DFT results

IrO2* → IrO* + O* on Ir(100) by r²SCAN+rVV10//rev-vdW-DF2 (remark: the same calculation in rev-vdW-DF2 missed its lab check) -> transition-state energy relative to the adsorbed reactant 0.39 eV
β-phase ZrF4(100) with a single added ZrF4 unit, ligand transfer F* + AlCl(CH3)2 → CH3* + AlFCl(CH3), which hands CH3 to the added Zr atom (originally bonded to 6 F), 1.54 nm² cell by transition-state theory on r²SCAN+rVV10 (remark: this method missed its lab check on barriers; a higher saddle may lie on the way; a lower path may exist; a surface atom is also pulled from its site; the products lie above the transition state) -> base-10 logarithm of the forward rate per unoccupied site in s⁻¹, from the gas at 1 Torr, 350 °C 2.0, log10 of the kinetic constant in s⁻¹ for the adsorbed molecule passing over the barrier at 150 °C -1.4, log10 of the kinetic constant in s⁻¹ for the adsorbed molecule passing over the barrier at 250 °C 0.9, log10 of the kinetic constant in s⁻¹ for the adsorbed molecule passing over the barrier at 350 °C 2.5
CaF2 surface with (111) orientation, reaction Ca* + F* + Zn(C2H5)2(g) → Ca(C2H5)* + ZnF(C2H5)(g) at a top Ca atom (originally bonded to 7 F), 1.52 nm² cell by ωB97M-V//r²SCAN+rVV10 (remark: not checked against measurements) -> reaction energy of the ligand uptake step 2.03 eV
clean GaAs(110) slab, surface Ga atom (bonded to 3 As, and to S of the adsorbate; 0.4 Å below the adsorbate-free surface's top heavy atom) beside intact adsorbed H2S, coverage 0.74 per nm² by PBEsol ΔSCF on r²SCAN+rVV10 geometries (remark: its lab check passed, but had no case like this) -> binding energy offset of the gallium 2p3/2 photoemission peak from the substrate's own peak 0.12 eV
chlorine incorporated in place of oxygen in the amorphous In2O3 network, mean over sites by DFT-HSE06 (remark: a learned potential made the glass; not checked against measurements; a lower hop is often missed; one hop doesn't show how mobile it is) -> lowest Em for one Cl hop, q = +1 1.11 eV
α-cristobalite SiO2(101) with 4.9 single silanols per nm², loss peak (mostly the O-H stretch of weakly hydrogen-bonded OH bonded to Si) in the infrared difference spectrum (after less before, reacting groups only, field normal to the surface, 20 cm-1 line width) of the step O-SiMe3* + Sn(NMe2)4 → O-Sn(NMe2)3* + SiMe3(NMe2) (earlier: SiMe3(NMe2) binds at O-H and loses NMe2 as HNMe2), 1.6 nm² cell by r²SCAN+rVV10 (remark: not checked against measurements; the product may have lower forms) -> IIR lost per cell (one line of equal height) 27 km/mol
ordered Hf0.5Zr0.5O2 [Pc], F-on-O substitution complexed with a La-on-Hf substitution, polar orthorhombic phase, Hf and Zr in alternate (001) planes, charge +1, spin 1/2, on the O site with 1 Hf and 2 Zr at a mean 2.11 Å, about C1 symmetry, nucleus: Hf with 7 O at 2.02 to 2.27 Å, 2.1 Å from the atom with the most spin by DFT-HSE06 (remark: a lower, rearranged state exists; the isotropic part lacks core polarization) -> ¹⁷⁷Hf A-tensor eigenvalue of smallest magnitude -24.1 MHz, hafnium-177 hyperfine interaction tensor eigenvalue with the middle absolute value -25.7 MHz, ¹⁷⁷Hf principal hyperfine coupling constant (largest in magnitude) -27.4 MHz
GaSb [F-43m], Te substituting for Sb at the Ga core of a 90° Shockley partial, Burgers vector 1/6⟨112⟩, line along ⟨110⟩, glide plane (111), core structure: glide set, with the double-period reconstruction, one defect per 17.3 Å of line by DFT-r2SCAN (remark: this method missed its lab check in Si; includes the potential of a charged line, which depends on the cell) -> segregation energy to the dislocation with EF at VBM + 0.07 eV, sign chosen so that positive means attraction 0.46 eV, segregation energy to the dislocation with EF at VBM + 0.37 eV, sign chosen so that positive means attraction 0.46 eV
wurtzite AlN [P63mc], interstitial Cr, charge +3, 3 unpaired electrons by DFT-HSE06 -> smallest eigenvalue of the on-site force-constant matrix of Cr 21.2 eV/Å², middle eigenvalue of the on-site force-constant matrix of Cr 25.4 eV/Å², maximum principal value of the onsite force-constant tensor Φii of the chromium atom 27.5 eV/Å²
bare (111)-oriented aluminum surface, ordered monolayer of the alcohol C4H10O (R-OH → RO* + ½ H2, R = butyl), 3.63 molecules per nm², 1 per cell by rev-vdW-DF2 (remark: this kind of calculation missed its lab check; such changes were mostly too negative; a thicker slab binds a little more weakly) -> work function shift relative to the uncoated surface -1.42 eV
wurtzite GaN, Zn-on-Ga substitution complexed with Be at an interstitial site, charge +1, atom: Be with 3 N at 1.65 to 1.75 Å, 1 Zn at 2.23 Å and 4 Ga at 2.27 to 2.61 Å, part of the defect by PBEsol ΔSCF on r²SCAN geometries (remark: such values missed their lab check, which had only other elements) -> Be 1s XPS chemical shift vs. Be on the Ga site (q = -1) 2.10 eV
Rh(100) + 20.9 F/nm² (adsorbed on the bare surface), reaction HF(g) → F(surface) + 1/2 H2(g), 1.15 nm² cell by RPBE//r²SCAN+rVV10 (remark: r2SCAN+rVV10 missed its lab check; a rebuilt layer, which a real surface needn't reach; its electronic state is in doubt; r2SCAN+rVV10's magnetism here may be an artefact) -> mean energy change of the reaction on going from zero to this coverage 0.74 eV
germanium dangling bond with three oxygen neighbors close to the interface of nitrided GeO2 with Ge(001), 5.1 Å into the amorphous GeO2 from interface 1, total charge 0, reaction: Ge• + HF → Ge-F + H by HISS (remark: one path at one site in one model; the released atom ends up bonded, not free; an end point may not be fully relaxed; not checked against measurements) -> EIS − E(DB⁰) − E(HF, gas) -0.23 eV
β-Si3N4(0001) surface with 6.0 NH2/nm² and 6.0 NH/nm², reaction N-H* + Ta(OEt)5 → N-Ta(OEt)4* + EtOH (first ligand exchange), 1.50 nm² cell by HSE06-D3(BJ)//r²SCAN+rVV10 (remark: r2SCAN+rVV10 missed its lab check on barriers) -> activation energy Ea measured from the adsorbed state 0.84 eV, transition-state energy relative to the separated reactants -0.65 eV, reverse energy barrier from the product state before desorption 0.20 eV, overall Ea (max. rise from any state to a later state, incl. desorption) 1.05 eV
Ru(dmbd)(CO)3 adsorbed on Ru(10-15) precovered with 5.9 O per nm², 1.69 nm² cell, dmbd: 2,3-dimethylbutadiene by RPBE//rev-vdW-DF2 (remark: the same calculation in rev-vdW-DF2 missed its lab check on clean surfaces; the search may have missed a lower arrangement of the layer) -> adsorption energy E_ads (negative = bound) -0.24 eV
rhombohedral BaTiO3 [R3m], Nb on Ba's site by DFT-HSE06 (remark: less sure for a partly filled d or f shell; the host's gap is unsure) -> trap level Et − Ev (3+/2+) 2.55 eV, trap depth Ec − Et (3+/2+) 1.61 eV, trap level Et − Ev (2+/+) 3.59 eV, trap depth Ec − Et (2+/+) 0.57 eV
N at the O site near the SiO2-on-Al0.25Ga0.75N polar-face interfaces, 2.2 Å into the amorphous SiO2 from interface 1, the metal face, (0001), of Al0.25Ga0.75N against SiO2, at a site bonded to 2 Si by TASK (remark: one site in one model; includes a wider rearrangement of the stack; the same calculation in HSE06 missed its lab check) -> effective electron correlation energy, U_eff, of the defect in charge state +1 -0.42 eV, effective electron correlation energy, U_eff, of the defect in charge state 0 0.54 eV, effective electron correlation energy, U_eff, of the defect in charge state -1 4.18 eV
Ta4N3 [I4/mmm], Nb-on-Ta substitution, vacancy-ordered rock-salt structure, the lowest of the inequivalent sites by DFT-r2SCAN (remark: not checked against measurements; the ideal crystal is unstable in this method) -> heat of solution of niobium (references: bulk Nb and bulk Ta) -0.27 eV
InAl3P4 [P-43m], Cr on In's site, an ordered alloy by DD-RSH-CAM (remark: this method missed its lab check) -> highest stable defect charge state 1 e, lowest value of q among the stable charge states -1 e
gaseous SiF2(iPr-amd), name: (N,N'-diisopropylacetamidinato)difluorosilicon by ωB97M-V//ωB97X-D3(BJ) (remark: not checked against measurements) -> adiabatic electron affinity (rearranged anion) 1.90 eV
CH2C/NiAl(100) (Al-terminated) by RPBE//rev-vdW-DF2 (remark: the same calculation in rev-vdW-DF2 missed its lab check) -> E_f (vs. CH4(g), H2(g)) 2.59 eV
interstitial H near the Si3N4/GaN(1-100) interface, 5.8 Å into the GaN from interface 2, bonded to 1 Ga + 1 N at charge +1, bonded to 3 Ga at charge -1 by DFT-HSE06 (remark: one site in one model; a metastable level; the H stays a proton, with its electrons on the stack's own atoms; this method missed its lab check; includes rebonding) -> vertical charge transition level above the GaN VBM (charge -1 → 0) 1.11 eV, Franck-Condon shift in the final state of the -1 → 0 charge transition 0.95 eV, mass-weighted atomic displacement on charge capture or emission, ΔQ (0/-1) 6.0 amu^½ Å
anatase TiO2(001) hydroxylated to 4.7 terminal OH groups/nm², surface Ti atom (bonded to 5 O, and to Cl of the adsorbate; 1.6 Å below the adsorbate-free surface's top heavy atom; one of 3 alike) beside intact adsorbed ZrCl4, coverage 0.78 per nm² by r²SCAN+rVV10 (remark: the real surface's full reconstruction is left out) -> d_min(Ti–O) 1.88 Å, distance from Ti to its farthest bonded O neighbor 1.98 Å, bond length between surface Ti and adsorbate Cl 2.53 Å
zinc-blende InP [F-43m], N on P's site next to O on P's site, charge 0, spin 1/2, about Cs symmetry, nucleus: P with 4 In at 2.55 to 2.63 Å, 2.63 Å from the atom with the most spin, mean of 2 alike by PBEsol on HSE06 geometries -> local spin population from Voronoi analysis 0.063 electrons
amorphous HfO2 with 6.7 OH per nm², surface O atom (bonded to Hf, and to Si of the adsorbate; accepting an H bond from O; 1.0 Å below the adsorbate-free surface's top heavy atom) beside reacted SiI4 (split into I3Si (on O) and I (on Hf)), coverage 0.84 per nm² by HSE06 ΔSCF on r²SCAN+rVV10 geometries (remark: its lab check passed, but had no case like this; one small patch, and a learned potential made the glass; other products may be lower) -> BE(O 1s) relative to E_vac of the surface prior to adsorption (single-line experimental calibration) 535.76 eV, binding energy offset of the oxygen 1s photoemission peak from the substrate's own peak 1.41 eV
rutile GeO2 [P42/mnm], Tc-on-Ge substitution, charge 0, spin 3/2, about D2h symmetry, nucleus: Ge with 6 O at 1.86 to 1.92 Å, 2.92 Å from the atom with the most spin, mean of 2 alike by DFT-HSE06 (remark: the isotropic part lacks core polarization) -> ⁷³Ge hyperfine principal value A1 (ordered by increasing magnitude) -9.86 MHz, intermediate-magnitude principal value of the ⁷³Ge hyperfine tensor -9.89 MHz, principal component of A(⁷³Ge) with the largest absolute value -10.6 MHz
interstitial H in amorphous In-Ge oxide (In:Ge = 5:1), charge -1, with H bonded to In at 1.98 Å, In at 1.99 Å, and 2.46 Å from the nearest O by DFT-r2SCAN (remark: a learned potential made the glass; this method's wavenumbers just missed their lab check) -> highest harmonic wavenumber of H 1112 cm-1, Bader charge of H -0.46 e
hydroxylated hexagonal La2O3(0001), with 10.0 OH per nm², reaction OH* + HCOOH → O2CH* + H2O (surface group's replacement), 1.20 nm² cell by rev-vdW-DF2//r²SCAN+rVV10 (remark: not checked against measurements; the product isn't quite the equation's) -> ΔE_rxn from the separated reactants to the separated products -0.81 eV, energy of reaction from isolated reactants to adsorbed products, before any product desorbs -1.18 eV, E_des of the gaseous product 0.36 eV
layered hexagonal (held flat) GaN with Ca on 16.7% of the cation sites and Nb on 8.33% of the cation sites, stress-free, one quasi-random Ga36Ca8Nb4N48 cell by HSE06 on r²SCAN+rVV10 geometries (remark: not checked against measurements) -> valence-band maximum relative to that of the wurtzite phase, aligned at the anions 0.17 eV, conduction band minimum relative to that of the wurtzite phase, anion-aligned -0.31 eV
IrO2 [P42/mnm], dissolved Mn, rich limits set by the pure elements or spontaneous vacancies, ignoring other compounds by RPBE on r²SCAN geometries (remark: the same calculation in r2SCAN missed its lab check; this route is in doubt) -> activation energy for Ir-vacancy-mediated diffusion at equilibrium under Ir-rich conditions, referenced to the most stable site 5.94 eV, activation energy for Ir-vacancy-mediated diffusion at equilibrium under O-rich conditions, referenced to the most stable site 4.12 eV
atomic Al adsorbed on Al-terminated γ-TiAl(110) precovered with 15.3 Al per nm², 1.37 nm² cell by rev-vdW-DF2 -> shortest Al(adsorbate)–Al(surface) bond length 2.69 Å
4H-SiC, Ti-on-Si substitution complexed with O at an interstitial site, 4H polytype, charge +1, spin 1/2, on the quasi-cubic site of Si, about Cs symmetry, nucleus: C with 1 O at 1.37 Å, 2 Si at 1.84 Å and 1 Ti at 2.35 Å, with the most spin by DFT-HSE06 -> ¹³C isotropic hyperfine parameter a_iso 61.0 MHz, ¹³C anisotropic hyperfine parameter b (A∥ = a + 2b) 54.8 MHz, local spin population from Voronoi analysis 0.553 electrons, local s-channel spin population (PAW-sphere projection) 0.018 electrons, net p-electron spin within the atom's projector augmented-wave sphere 0.293 electrons